Relaxed structures from a DFT study of the reaction Si2Cl6(g) → Si2Cl5* + Cl* (dissociative adsorption) at the two atoms of one dimer (bare Ge and bare Ge) on otherwise H-covered Ge(001)-2×1

They can include metastable forms and reference structures, such as a clean host or a free molecule. Learned potentials proposed many of the starting structures, and made any amorphous part.

A slab (Cl6Ge112H46Si2), relaxed in r2SCAN+rVV10 with the first 64 atoms held:
166
Lattice="16.001 0 0 0 16.001 0 0 0 30" pbc="T T F"
H 2 0.829 6
H 6 0.829 6
H 10.001 0.829 6
H 14.001 0.829 6
H 2 3.171 6
H 6 3.171 6
H 10.001 3.171 6
H 14.001 3.171 6
H 2 4.829 6
H 6 4.829 6
H 10.001 4.829 6
H 14.001 4.829 6
H 2 7.171 6
H 6 7.171 6
H 10.001 7.171 6
H 14.001 7.171 6
H 2 8.83 6
H 6 8.83 6
H 10.001 8.83 6
H 14.001 8.83 6
H 2 11.172 6
H 6 11.172 6
H 10.001 11.172 6
H 14.001 11.172 6
H 2 12.83 6
H 6 12.83 6
H 10.001 12.83 6
H 14.001 12.83 6
H 2 15.172 6
H 6 15.172 6
H 10.001 15.172 6
H 14.001 15.172 6
Ge 2 2 7
Ge 6 2 7
Ge 10.001 2 7
Ge 14.001 2 7
Ge 2 6 7
Ge 6 6 7
Ge 10.001 6 7
Ge 14.001 6 7
Ge 2 10.001 7
Ge 6 10.001 7
Ge 10.001 10.001 7
Ge 14.001 10.001 7
Ge 2 14.001 7
Ge 6 14.001 7
Ge 10.001 14.001 7
Ge 14.001 14.001 7
Ge 0 2 8.414
Ge 4 2 8.414
Ge 8.001 2 8.414
Ge 12.001 2 8.414
Ge 0 6 8.414
Ge 4 6 8.414
Ge 8.001 6 8.414
Ge 12.001 6 8.414
Ge 0 10.001 8.414
Ge 4 10.001 8.414
Ge 8.001 10.001 8.414
Ge 12.001 10.001 8.414
Ge 0 14.001 8.414
Ge 4 14.001 8.414
Ge 8.001 14.001 8.414
Ge 12.001 14.001 8.414
Ge 4.032 0 9.823
Ge 7.968 0 9.824
Ge 12.034 0 9.822
Ge 15.972 0 9.823
Ge 4.03 4 9.823
Ge 7.964 4.003 9.824
Ge 12.032 4 9.821
Ge 15.972 4 9.821
Ge 4.03 8 9.824
Ge 7.963 8.001 9.823
Ge 12.034 8 9.821
Ge 15.973 8.001 9.823
Ge 4.03 12.001 9.823
Ge 7.965 12 9.823
Ge 12.035 12.001 9.82
Ge 15.974 12.001 9.822
Ge 10.002 0.002 11.147
Ge 10 3.998 11.146
Ge 10 8.001 11.142
Ge 10.003 12.009 11.142
Ge 2.001 0 11.151
Ge 2 4.001 11.152
Ge 2.001 8 11.155
Ge 2.002 11.999 11.153
Ge 6 0 11.323
Ge 14.002 0 11.319
Ge 5.995 4.001 11.325
Ge 14.002 3.995 11.315
Ge 5.997 8.002 11.327
Ge 14.002 8.001 11.317
Ge 5.996 12 11.324
Ge 14.003 12.006 11.316
Ge 2.001 2 12.514
Ge 10.003 2.001 12.512
Ge 2 5.999 12.518
Ge 9.997 6 12.505
Ge 2.002 10 12.52
Ge 9.998 10.004 12.5
Ge 2.002 14 12.514
Ge 10.004 14.004 12.512
Ge 5.998 2.001 12.786
Ge 14.004 1.999 12.782
Ge 5.985 6.001 12.791
Ge 14.009 5.996 12.772
Ge 5.986 10.002 12.792
Ge 14.011 10.004 12.773
Ge 5.999 14 12.786
Ge 14.004 14.002 12.782
Ge 0.12 2 14.073
Ge 3.881 2.001 14.078
Ge 8.12 2.001 14.07
Ge 11.886 1.999 14.071
Ge 0.113 5.997 14.072
Ge 3.873 6.004 14.09
Ge 8.113 5.985 14.065
Ge 11.888 5.966 14.05
Ge 0.115 10.002 14.073
Ge 3.875 9.994 14.095
Ge 8.117 10.019 14.058
Ge 11.889 10.036 14.052
Ge 0.12 14 14.073
Ge 3.881 13.998 14.077
Ge 8.121 14.001 14.069
Ge 11.886 14.003 14.07
Ge 0.752 -0.001 15.334
Ge 3.247 -0.001 15.336
Ge 8.755 0 15.332
Ge 11.25 0 15.333
Ge 0.748 3.999 15.337
Ge 3.244 3.999 15.343
Ge 8.758 3.994 15.341
Ge 11.25 3.992 15.341
Ge 0.726 7.999 15.332
Ge 8.726 8.005 15.32
Ge 11.253 8 15.268
Ge 0.748 12.001 15.337
Ge 3.244 12.001 15.344
Ge 8.76 12.008 15.339
Ge 11.25 12.011 15.342
Ge 3.215 7.997 15.351
H 0.214 -0.001 16.775
H 3.782 0 16.778
H 8.218 -0.001 16.774
H 11.787 0.001 16.774
H 0.206 3.998 16.777
H 3.777 3.996 16.786
H 8.236 3.98 16.784
H 11.797 4.01 16.776
H 0.183 7.998 16.769
H 3.707 7.988 16.802
H 0.206 12.001 16.776
H 3.775 12.009 16.787
H 8.236 12.019 16.781
H 11.798 11.995 16.777
Cl 12.14 7.983 17.269
Cl 6.214 9.688 17.282
Si 7.496 8.065 17.364
Cl 6.331 6.366 17.507
Cl 9.761 9.984 19.294
Si 8.61 8.304 19.399
Cl 9.764 6.667 19.763
Cl 7.264 8.515 20.915

A slab (Cl6Ge112H46Si2), relaxed in r2SCAN+rVV10 with the first 64 atoms held:
166
Lattice="16.001 0 0 0 16.001 0 0 0 30" pbc="T T F"
H 2 0.829 6
H 6 0.829 6
H 10.001 0.829 6
H 14.001 0.829 6
H 2 3.171 6
H 6 3.171 6
H 10.001 3.171 6
H 14.001 3.171 6
H 2 4.829 6
H 6 4.829 6
H 10.001 4.829 6
H 14.001 4.829 6
H 2 7.171 6
H 6 7.171 6
H 10.001 7.171 6
H 14.001 7.171 6
H 2 8.83 6
H 6 8.83 6
H 10.001 8.83 6
H 14.001 8.83 6
H 2 11.172 6
H 6 11.172 6
H 10.001 11.172 6
H 14.001 11.172 6
H 2 12.83 6
H 6 12.83 6
H 10.001 12.83 6
H 14.001 12.83 6
H 2 15.172 6
H 6 15.172 6
H 10.001 15.172 6
H 14.001 15.172 6
Ge 2 2 7
Ge 6 2 7
Ge 10.001 2 7
Ge 14.001 2 7
Ge 2 6 7
Ge 6 6 7
Ge 10.001 6 7
Ge 14.001 6 7
Ge 2 10.001 7
Ge 6 10.001 7
Ge 10.001 10.001 7
Ge 14.001 10.001 7
Ge 2 14.001 7
Ge 6 14.001 7
Ge 10.001 14.001 7
Ge 14.001 14.001 7
Ge 0 2 8.414
Ge 4 2 8.414
Ge 8.001 2 8.414
Ge 12.001 2 8.414
Ge 0 6 8.414
Ge 4 6 8.414
Ge 8.001 6 8.414
Ge 12.001 6 8.414
Ge 0 10.001 8.414
Ge 4 10.001 8.414
Ge 8.001 10.001 8.414
Ge 12.001 10.001 8.414
Ge 0 14.001 8.414
Ge 4 14.001 8.414
Ge 8.001 14.001 8.414
Ge 12.001 14.001 8.414
Ge 4.034 0 9.824
Ge 7.971 0 9.823
Ge 12.035 0 9.818
Ge 15.972 0 9.818
Ge 4.029 4 9.822
Ge 7.966 4.001 9.823
Ge 12.029 4.002 9.824
Ge 15.965 4.001 9.822
Ge 4.031 8.001 9.824
Ge 7.972 8.001 9.824
Ge 12.039 8 9.823
Ge 15.969 8.001 9.822
Ge 4.029 12.001 9.822
Ge 7.966 12 9.824
Ge 12.028 11.999 9.824
Ge 15.964 12 9.822
Ge 2.001 0.003 11.145
Ge 1.997 4.001 11.147
Ge 10.004 8.001 11.149
Ge 1.996 12.002 11.146
Ge 10.005 15.999 11.144
Ge 9.994 3.999 11.152
Ge 2 8.002 11.15
Ge 9.994 11.998 11.154
Ge 6.004 0 11.324
Ge 14.005 0 11.31
Ge 5.997 3.997 11.321
Ge 13.998 4.005 11.322
Ge 6.003 8.001 11.323
Ge 14.007 8 11.323
Ge 5.997 12.003 11.321
Ge 13.996 11.995 11.322
Ge 2.001 2.002 12.51
Ge 10.009 1.995 12.507
Ge 2 6 12.512
Ge 10.039 6.009 12.524
Ge 1.998 10.004 12.511
Ge 10.033 9.99 12.529
Ge 1.997 14.004 12.506
Ge 10.007 14.002 12.509
Ge 6.003 2.001 12.789
Ge 14.004 1.997 12.77
Ge 5.988 6.001 12.784
Ge 13.984 6.001 12.786
Ge 5.987 10.001 12.785
Ge 13.98 9.998 12.786
Ge 6.003 13.999 12.788
Ge 14 14.004 12.769
Ge 0.115 2.001 14.064
Ge 3.88 2.002 14.073
Ge 8.131 1.996 14.068
Ge 11.895 2.001 14.062
Ge 0.107 6 14.056
Ge 3.874 6.001 14.085
Ge 8.104 5.96 14.087
Ge 11.896 6.098 14.121
Ge 11.891 9.897 14.124
Ge 0.103 10.003 14.054
Ge 3.872 10.005 14.085
Ge 8.098 10.034 14.096
Ge 0.112 14.006 14.061
Ge 3.877 14.005 14.066
Ge 8.129 13.999 14.072
Ge 11.893 13.994 14.065
Ge 9.108 7.995 14.981
Ge 0.748 0.001 15.326
Ge 3.243 0.001 15.33
Ge 0.74 4.004 15.324
Ge 3.233 3.997 15.338
Ge 8.821 3.975 15.334
Ge 11.311 4.026 15.304
Ge 0.728 8.002 15.315
Ge 3.217 8.003 15.331
Ge 0.731 12.001 15.318
Ge 3.222 12.014 15.328
Ge 8.815 12.018 15.34
Ge 11.307 11.968 15.308
Ge 8.767 15.999 15.332
Ge 11.264 15.999 15.325
Ge 11.502 7.994 15.728
H 0.211 -0.001 16.768
H 8.232 0 16.775
H 11.798 0 16.768
H 0.204 4.002 16.766
H 3.755 3.988 16.784
H 8.281 3.978 16.773
H 11.807 3.986 16.76
H 0.196 8.001 16.758
H 3.712 8.007 16.783
H 0.2 12.003 16.761
H 3.731 12.042 16.778
H 8.274 12.019 16.779
H 11.805 12.01 16.765
H 3.779 15.999 16.772
Cl 6.156 6.098 17.334
Cl 5.876 10.142 17.496
Cl 8.862 8.958 18.344
Si 6.915 9.141 18.93
Si 6.021 7.005 19.154
Cl 4.078 7.105 19.737
Cl 7.095 5.95 20.518
Cl 6.817 10.154 20.687

A slab (Cl6Ge112H46Si2), relaxed in r2SCAN+rVV10 with the first 64 atoms held:
166
Lattice="16.001 0 0 0 16.001 0 0 0 30" pbc="T T F"
H 2 0.829 6
H 6 0.829 6
H 10.001 0.829 6
H 14.001 0.829 6
H 2 3.171 6
H 6 3.171 6
H 10.001 3.171 6
H 14.001 3.171 6
H 2 4.829 6
H 6 4.829 6
H 10.001 4.829 6
H 14.001 4.829 6
H 2 7.171 6
H 6 7.171 6
H 10.001 7.171 6
H 14.001 7.171 6
H 2 8.83 6
H 6 8.83 6
H 10.001 8.83 6
H 14.001 8.83 6
H 2 11.172 6
H 6 11.172 6
H 10.001 11.172 6
H 14.001 11.172 6
H 2 12.83 6
H 6 12.83 6
H 10.001 12.83 6
H 14.001 12.83 6
H 2 15.172 6
H 6 15.172 6
H 10.001 15.172 6
H 14.001 15.172 6
Ge 2 2 7
Ge 6 2 7
Ge 10.001 2 7
Ge 14.001 2 7
Ge 2 6 7
Ge 6 6 7
Ge 10.001 6 7
Ge 14.001 6 7
Ge 2 10.001 7
Ge 6 10.001 7
Ge 10.001 10.001 7
Ge 14.001 10.001 7
Ge 2 14.001 7
Ge 6 14.001 7
Ge 10.001 14.001 7
Ge 14.001 14.001 7
Ge 0 2 8.414
Ge 4 2 8.414
Ge 8.001 2 8.414
Ge 12.001 2 8.414
Ge 0 6 8.414
Ge 4 6 8.414
Ge 8.001 6 8.414
Ge 12.001 6 8.414
Ge 0 10.001 8.414
Ge 4 10.001 8.414
Ge 8.001 10.001 8.414
Ge 12.001 10.001 8.414
Ge 0 14.001 8.414
Ge 4 14.001 8.414
Ge 8.001 14.001 8.414
Ge 12.001 14.001 8.414
Ge 4.033 0 9.823
Ge 7.971 0 9.823
Ge 12.035 0.001 9.819
Ge 15.97 0.001 9.819
Ge 4.028 3.999 9.82
Ge 7.969 4 9.821
Ge 12.037 3.999 9.82
Ge 15.965 4.001 9.824
Ge 4.028 8.002 9.822
Ge 7.973 8.002 9.822
Ge 12.041 8.002 9.822
Ge 15.968 8.001 9.823
Ge 4.026 12.001 9.822
Ge 7.966 11.999 9.825
Ge 12.027 11.997 9.828
Ge 15.962 11.999 9.826
Ge 2 0.003 11.146
Ge 10.005 -0.001 11.145
Ge 1.998 4.002 11.148
Ge 10.004 3.99 11.141
Ge 10.006 8.001 11.145
Ge 1.996 12 11.15
Ge 2 8.003 11.15
Ge 9.992 11.994 11.16
Ge 6.003 0.001 11.321
Ge 14.004 0.002 11.315
Ge 5.997 3.996 11.314
Ge 13.999 4.008 11.327
Ge 6.001 8.005 11.315
Ge 14.006 8 11.328
Ge 5.995 12.005 11.319
Ge 13.995 11.991 11.329
Ge 2.001 2.002 12.511
Ge 10.007 1.996 12.51
Ge 2.001 6.002 12.512
Ge 10.053 5.998 12.499
Ge 2 10.001 12.518
Ge 10.029 9.984 12.539
Ge 1.997 14.004 12.507
Ge 10.008 14.002 12.508
Ge 6.003 2.002 12.784
Ge 14.002 2 12.777
Ge 5.988 6.003 12.764
Ge 13.983 6.004 12.796
Ge 5.984 10.002 12.782
Ge 13.977 9.994 12.8
Ge 6.001 14.002 12.784
Ge 13.998 14.004 12.773
Ge 8.117 5.965 14.027
Ge 0.117 2.003 14.069
Ge 3.883 2.002 14.071
Ge 8.125 2.005 14.069
Ge 11.889 2.007 14.07
Ge 0.113 6.002 14.063
Ge 3.882 6.003 14.075
Ge 11.886 6.103 14.125
Ge 11.882 9.893 14.141
Ge 0.107 9.998 14.064
Ge 3.876 10.003 14.092
Ge 8.086 10.041 14.101
Ge 0.112 14.006 14.063
Ge 3.878 14.006 14.065
Ge 8.126 14.008 14.064
Ge 11.89 13.995 14.069
Ge 9.087 7.995 14.976
Ge 0.75 0.002 15.328
Ge 3.245 0.002 15.33
Ge 8.762 0.004 15.33
Ge 11.258 0.001 15.327
Ge 0.751 4.005 15.329
Ge 3.247 4.001 15.333
Ge 8.798 4.001 15.322
Ge 11.292 4.033 15.308
Ge 0.744 8 15.328
Ge 3.238 7.996 15.341
Ge 0.734 12.002 15.321
Ge 3.226 12.016 15.329
Ge 8.804 12.031 15.338
Ge 11.296 11.972 15.313
Ge 11.479 7.989 15.754
H 0.215 -0.001 16.77
H 8.223 -0.001 16.772
H 11.789 0 16.772
H 0.218 4.003 16.772
H 3.786 4.005 16.774
H 8.227 4.038 16.751
H 11.784 3.994 16.767
H 0.21 7.996 16.771
H 3.757 7.977 16.789
H 0.206 12.006 16.766
H 3.735 12.049 16.78
H 8.256 12.045 16.772
H 11.788 12.017 16.772
H 3.783 15.999 16.771
Cl 7.055 7.148 17.412
Cl 5.869 10.246 17.601
Si 7.029 8.863 18.532
Cl 8.931 9.552 18.713
Cl 4.227 7.653 20.306
Si 6.116 8.342 20.606
Cl 7.25 6.904 21.486
Cl 6.073 10.005 21.771
